Al0.5Ga0.5As on (001) GaAs with C substitution for As at the interface, areal density 1.56 × 10¹⁴ cm⁻² | HSE06 | energy at the As site in bulk GaAs relative to the main interface site 0.21 eV | ΔE vs. main interface site (As site, GaAs atomic layer 1) 0.13 eV | energy at the As site in the second atomic layer of Al0.5Ga0.5As relative to the main interface site 0.00 eV | energy at the As site in bulk Al0.5Ga0.5As relative to the main interface site 0.07 eV
P substituting for Si at the TiSi(001)/Si(111) interface, areal density 1.95 × 10¹⁴ cm⁻² | r²SCAN (remark: the contact is strongly strained; an idealized interface; this method failed its lab check) | site energy w.r.t. the main interface site (substitutional, bulk-like Si) 1.38 eV | relative energy ΔE (Si site, Si atomic layer 6, main interface site = 0) 1.35 eV | energy change on moving the impurity from the main interface site to a substitutional site in the third atomic layer of Si 1.15 eV | energy of the substitutional solute in the first atomic layer on the Si side, relative to the primary interface site 0.90 eV | ΔE vs. main interface site (Si site, TiSi atomic layer 1) 0.00 eV | energy at the Si site in the second atomic layer of TiSi relative to the main interface site 0.60 eV
Sb substituting for Si at the PdSi(001)/Si(111) interface, areal density 1.3 × 10¹⁴ cm⁻² | r²SCAN (remark: an idealized interface; this method failed its lab check) | energy at the Si site in bulk PdSi relative to the main interface site 0.81 eV
As- or P-site O at the In0.5Ga0.5As-on-InP(001) interface, areal density 1.43 × 10¹⁴ cm⁻² | HSE06 | energy at the P site in bulk InP relative to the main interface site 0.03 eV | impurity energy on the P sublattice in the fourth atomic plane of InP, referenced to the principal interfacial site 0.02 eV | energy at the P site in the second atomic layer of InP relative to the main interface site 0.00 eV | energy at the As site in bulk In0.5Ga0.5As relative to the main interface site 0.19 eV
interfacial S_Si in the graded model of SiO2 on Si(001), areal density 1.69 × 10¹⁴ cm⁻² | r²SCAN (remark: another sort of site lies lower; energies inside the oxide are probably several eV too high; a lone dopant may differ; an idealized interface; this method failed its lab check) | site energy w.r.t. the main interface site (substitutional, bulk-like Si) 1.06 eV | relative energy ΔE (Si site, Si atomic layer 6, main interface site = 0) 1.07 eV | energy change on moving the impurity from the main interface site to a substitutional site in the third atomic layer of Si 0.65 eV | energy of the substitutional solute in the first atomic layer on the Si side, relative to the primary interface site 0.08 eV | substitutional impurity energy in the second atomic plane of silicon, referenced to the principal interface site 0.00 eV | ΔE(X_O, interface) vs. main interface site -1.47 eV
Ti-site Y at the interface of TiSi2(010) (C54 structure) with silicon (001), areal density 1.35 × 10¹⁴ cm⁻² | r²SCAN (remark: the contact is strongly strained; an idealized interface; this method failed its lab check) | site energy w.r.t. the main interface site (substitutional, bulk-like Si) 3.93 eV | ΔE of X_Ti in the first C54-TiSi2 atomic layer vs. the main interface site 0.82 eV | layer-resolved impurity site energy, titanium site, atomic layer 2 of TiSi2 (C54 phase), vs. main interface site 0.00 eV | ΔE for Ti-site substitution in atomic layer 3 of C54-TiSi2, relative to the main interface site 0.74 eV | substitutional impurity energy on the Ti site in bulk C54-TiSi2, relative to the main interface site 1.79 eV
Bi in place of Ge or Si at the interface of SiO2 on Si0.75Ge0.25(001), 1.66×10¹⁴ per cm² | HSE06 (remark: energies inside the insulator are largely the cost of charging the slab; an idealized interface; this method failed its lab check) | energy at the Ge site in bulk Si0.75Ge0.25 relative to the main interface site 0.01 eV | energy relative to the main interface site (Ge site, third atomic layer of Si0.75Ge0.25) 0.00 eV
Te in place of Ge or Si at the interface of C49-TiSi2(010) on Si0.5Ge0.5(001), 1.62×10¹⁴ per cm² | r²SCAN (remark: a lone dopant may differ; an idealized interface; this method failed its lab check) | relative substitution energy, Si site, C49-TiSi2 bulk, vs. main interface site 3.20 eV